* Y$_{2}$Au$_{5}$Zn$_{5}$ in Pmmm, no. 47: r²SCAN width of the photon-energy range with hyperbolic dispersion 0.00 eV, mean ε2 over 800–2500 nm (interband only, no Drude term) 44
* SrCaAu$_{2}$In$_{4}$ in Amm2, no. 38: r²SCAN width of the photon-energy range with hyperbolic dispersion 0.00 eV, mean ε2 over 800–2500 nm (interband only, no Drude term) 33
* Ba$_{2}$MgAu$_{6}$Si in R$\bar{3}$m, no. 166: r²SCAN width of the photon-energy range with hyperbolic dispersion 0.00 eV, mean ε2 over 800–2500 nm (interband only, no Drude term) 35
* ZrTa$_{5}$Mo$_{6}$ in Immm, no. 71: r²SCAN width of the photon-energy range with hyperbolic dispersion 0.00 eV, mean ε2 over 800–2500 nm (interband only, no Drude term) 33
* V2RhPd2 in I4/mmm: r²SCAN width of the photon-energy range with hyperbolic dispersion 0.00 eV, mean ε2 over 800–2500 nm (interband only, no Drude term) 61
* Ni$_{12}$Sn$_{3}$Bi in P4/mmm, no. 123: r²SCAN width of the photon-energy range with hyperbolic dispersion 0.00 eV, mean ε2 over 800–2500 nm (interband only, no Drude term) 61
* Y2IrPt3Ga4 in P-4m2: r²SCAN width of the photon-energy range with hyperbolic dispersion 0.00 eV, mean ε2 over 800–2500 nm (interband only, no Drude term) 37
* Ta$_{4}$Nb$_{2}$W$_{5}$ in P$\bar{1}$, no. 2: r²SCAN width of the photon-energy range with hyperbolic dispersion 0.00 eV, mean ε2 over 800–2500 nm (interband only, no Drude term) 27
* YScIr$_{2}$ in Cmmm, no. 65: r²SCAN width of the photon-energy range with hyperbolic dispersion 0.00 eV, mean ε2 over 800–2500 nm (interband only, no Drude term) 53
* Hf$_{3}$TaNi$_{2}$ in Fmm2, no. 42: r²SCAN width of the photon-energy range with hyperbolic dispersion 0.00 eV, mean ε2 over 800–2500 nm (interband only, no Drude term) 65
* ScNi$_{4}$Ga in Cmmm, no. 65: r²SCAN width of the photon-energy range with hyperbolic dispersion 0.00 eV, mean ε2 over 800–2500 nm (interband only, no Drude term) 44
* Ti3GeO in Cmcm: r²SCAN width of the photon-energy range with hyperbolic dispersion 0.00 eV, mean ε2 over 800–2500 nm (interband only, no Drude term) 39
* Sr$_{2}$Ge$_{3}$Si in Fmmm, no. 69: r²SCAN width of the photon-energy range with hyperbolic dispersion 0.00 eV, mean ε2 over 800–2500 nm (interband only, no Drude term) 35
* SrNiBi2 in P4/nmm: r2SCAN+rVV10 width of the photon-energy range with hyperbolic dispersion 0.05 eV, mean ε2 over 800–2500 nm (interband only, no Drude term) 19
* Mg8Zn2Ga in C2/m: r²SCAN width of the photon-energy range with hyperbolic dispersion 0.00 eV, mean ε2 over 800–2500 nm (interband only, no Drude term) 62
* SrCaMg$_{2}$ in P4/mmm, no. 123: r²SCAN width of the photon-energy range with hyperbolic dispersion 0.00 eV, mean ε2 over 800–2500 nm (interband only, no Drude term) 12
* Y$_{2}$PdAu$_{3}$Ge$_{4}$ in P$\bar{4}$m2, no. 115: r²SCAN width of the photon-energy range with hyperbolic dispersion 0.00 eV, mean ε2 over 800–2500 nm (interband only, no Drude term) 34
* ScTiRh$_{2}$ in P4/mmm, no. 123: r²SCAN width of the photon-energy range with hyperbolic dispersion 0.00 eV, mean ε2 over 800–2500 nm (interband only, no Drude term) 30
* MgPd$_{6}$Al$_{8}$ in R$\bar{3}$, no. 148: r²SCAN width of the photon-energy range with hyperbolic dispersion 0.00 eV, mean ε2 over 800–2500 nm (interband only, no Drude term) 19
* Ba$_{3}$Pd$_{3}$In in Cmcm, no. 63: r²SCAN width of the photon-energy range with hyperbolic dispersion 0.00 eV, mean ε2 over 800–2500 nm (interband only, no Drude term) 32
* Hf$_{5}$Rh$_{4}$Zn in P4/mmm, no. 123: r²SCAN width of the photon-energy range with hyperbolic dispersion 0.00 eV, mean ε2 over 800–2500 nm (interband only, no Drude term) 32
* Zr$_{6}$CoPd$_{2}$ in P$\bar{6}$2m, no. 189: r²SCAN width of the photon-energy range with hyperbolic dispersion 0.00 eV, mean ε2 over 800–2500 nm (interband only, no Drude term) 59
* TmNiP in P6$_{3}$/mmc, no. 194: r²SCAN width of the photon-energy range with hyperbolic dispersion 0.00 eV, mean ε2 over 800–2500 nm (interband only, no Drude term) 16
* Sc$_{5}$Mg$_{2}$RhPt$_{2}$ in P4/mbm, no. 127: r²SCAN width of the photon-energy range with hyperbolic dispersion 0.00 eV, mean ε2 over 800–2500 nm (interband only, no Drude term) 40